Q: What does DFT-PBE give for Mo$_3$KS$_3$ (P6$_3$/m) (-1.5% biaxial strain in the (0001) plane, other dimensions held)?
A: The calculated band gap is 0.00 eV.